Simulation summary

At the r²SCAN level, grain boundary diffusion of S along the Σ7 (321)[-111] symmetric tilt boundary in fcc Cu (remark: this method missed its lab check) shows an E_m of the substitutional S–Cu vacancy pair along [-111] of 0.94 eV and an E_m of the substitutional S–Cu vacancy pair along [1-45] of 0.94 eV.